We ran DFT-HSE06 on a neutral Zn vacancy (site 1 of 3) in CdHgZn3Te5 (P1) (30-atom cell, from the pure elements) (remark: doubtful: it includes the strain energy of another functional's geometry) and found that its formation energy is 3.1 eV.
We ran r2SCAN+SOC on a neutral Ga-on-Mg antisite defect in MgV$_{4}$GaC$_{2}$ (P$\bar{6}$m2) (relative to the pure elements, supercell of 32 atoms) and found that its formation energy is -1.2 eV.
We ran DFT (LDA) on a neutral vacancy on the Sb sublattice (site 3 of 3) in Ga$_{2}$B$_{4}$As$_{3}$Sb$_{3}$ (P3m1) (relative to the pure elements, supercell of 36 atoms) (remark: doubtful: it includes the strain energy of another functional's geometry) and found that its formation energy is 2.4 eV.
We ran OFR2 on a neutral vacancy on the Ti sublattice in TiNb$_{2}$N$_{3}$ (P$\bar{6}$m2) (relative to the pure elements, supercell of 48 atoms) (remark: doubtful: it includes the strain energy of another functional's geometry) and found that its formation energy is 3.1 eV.